First-principles data

Task: estimate the RPBE//rev-vdW-DF2 result for Al(CH3)2* on acac-precovered NiAl(110) (mixed Al–Ni termination, 2.4 acac ligands/nm²) (1.64 nm² cell, acac: acetylacetonate) (remark: the same calculation in rev-vdW-DF2 missed its lab check on clean surfaces).
Answer: formation energy (against Al(s), CH4(g) and H2(g)) 1.24 eV

Task: estimate the rev-vdW-DF2 result for Rh(CO)4 adsorbed on Rh(111) precovered with 6.0 CO per nm² (1.01 nm² cell) (remark: this method missed its lab check on clean surfaces; a ligand is bound by another atom than usual; the layer rearranges into a higher form than its reference, and a lower one may exist).
Answer: formation energy (against Rh(s), CH4(g), H2O(g) and H2(g)) 5.24 eV and change in adsorption energy from the clean surface (positive if weaker) 0.61 eV

Task: estimate the DD-PBE0 result for interstitial F in amorphous InGaZnO4 (cooled at 270 K/ps) (at a site where it rests at charge -1 as a fluoride ion, with F bonded to In at 2.09 Å, In at 2.26 Å, Fermi level at the conduction band minimum, against ½F2) (remark: a learned potential made the glass; not checked against measurements; one site in one model).
Answer: formation energy (charge -1) -4.14 eV

Task: estimate the RPBE//rev-vdW-DF2 result for BH2 on Cl-precovered Ir(111) (7.8 Cl/nm²) (periodic surface cell of 1.03 square nanometres) (remark: the same calculation in rev-vdW-DF2 missed its lab check on clean surfaces; the layer rearranges into a higher form than its reference, and a lower one may exist; an adsorbed state may be short-lived; the search may have missed a lower arrangement of the layer).
Answer: formation energy (against BH3(g) and H2(g)) -0.86 eV and change in adsorption energy from the clean surface (positive if weaker) 0.89 eV

Q: What does optB88-vdW//rev-vdW-DF2 give for CH3CNHCH2 adsorbed on Co/Si-terminated CoSi2(110) (remark: the same calculation in rev-vdW-DF2 missed its lab check)?
A: The formation energy (against CH4(g), NH3(g) and H2(g)) is 2.41 eV.

Q: What does r2SCAN meta-GGA give for C substituting for Si close to the interface between Al2O3 and 4H-SiC(0001) (4.2 Å into the 4H-SiC from interface 1, the Si face, (0001), of 4H-SiC against Al2O3, at a site bonded to 4 C, Fermi level at the VBM of 4H-SiC, against graphite and Si) (remark: one site in one model; not checked against measurements)?
A: The formation energy (charge 0) is 3.85 eV.

Task: estimate the r2SCAN meta-GGA result for a near-interfacial As vacancy in the HfO2/InAs(001) heterostructure (In-terminated substrate) (5.0 Å into the InAs from interface 1, the upper cation-terminated (001) face of InAs against HfO2, at a site bonded to 4 In, Fermi level at the VBM of InAs, against grey As) (remark: one site in one model; the defect moves or rebonds away from this site; not converged with the cell's size; not checked against measurements).
Answer: formation energy (charge -3) 4.79 eV

Task: estimate the RPBE//rev-vdW-DF2 result for CH2 on Cl-precovered Ru(0001) (5.9 Cl/nm²) (periodic surface cell of 1.02 square nanometres) (remark: the same calculation in rev-vdW-DF2 missed its lab check on clean surfaces).
Answer: formation energy (against CH4(g) and H2(g)) 1.28 eV and change in adsorption energy from the clean surface (positive if weaker) 0.34 eV